Simulation summary

r2SCAN+rVV10 with HSE06 band edges run on PtSTe/In2Se3-tet bilayer finished: ΔEc (PtSTe relative to In2Se3-tet) = 0.222 eV
r2SCAN+rVV10 with HSE06 band edges run on HfNI/PbBi2Te4 bilayer finished: ΔEc (HfNI relative to PbBi2Te4) = 1.08 eV
r2SCAN+rVV10 with HSE06 band edges run on MoSeS/InSe bilayer finished: ΔEc (MoSeS relative to InSe) = -0.282 eV
r2SCAN+rVV10 with HSE06 band edges run on Ca(OH)2 on WTe2 finished: ΔEc (Ca(OH)2 relative to WTe2) = 2.53 eV
r2SCAN+rVV10 with HSE06 band edges run on BN/CdI2 bilayer finished: ΔEc (BN relative to CdI2) = 2.49 eV
r2SCAN+rVV10 with HSE06 band edges run on Ca(OH)2 on MoS2 finished: ΔEc (Ca(OH)2 relative to MoS2) = 3.14 eV
r2SCAN+rVV10 with HSE06 band edges run on Sb2Te2Se/WS2 bilayer finished: ΔEc (Sb2Te2Se relative to WS2) = -0.644 eV
r2SCAN+rVV10 with HSE06 band edges run on PtS2/W0.75Mo0.25Se2 bilayer finished: ΔEc (PtS2 relative to W0.75Mo0.25Se2) = -0.598 eV
r2SCAN+rVV10 with HSE06 band edges run on ZrSeS/W0.25Mo0.75Te2 bilayer (remark: unreliable, as it has next to no gap) finished: ΔEc (ZrSeS relative to W0.25Mo0.75Te2) = -1.07 eV
r2SCAN+rVV10 with HSE06 band edges run on InOBr/ZrNBr bilayer finished: ΔEc (InOBr relative to ZrNBr) = 0.0955 eV
r2SCAN+rVV10 with HSE06 band edges run on MoSeTe/In2Se3-tet bilayer finished: ΔEc (MoSeTe relative to In2Se3-tet) = 0.559 eV
r2SCAN+rVV10 with HSE06 band edges run on PdS2/WSe2 bilayer finished: ΔEc (PdS2 relative to WSe2) = -0.461 eV
r2SCAN+rVV10 with HSE06 band edges run on PtSe2/SnSe2 bilayer finished: ΔEc (PtSe2 relative to SnSe2) = 0.967 eV